First-principles data

α-PbO2-type germanium dioxide / r²SCAN+U / formation energy: -1.88 eV/atom [measured: GeO2 (phase not stated): formation enthalpy -535 kJ/mol]
Sn3MoO6 [Pc] / r²SCAN+rVV10 / density: 6.68 g/cm3 / E_coh per atom: 5.14 eV/atom / total density of states (TDOS) at E_F: 0.086 per eV per atom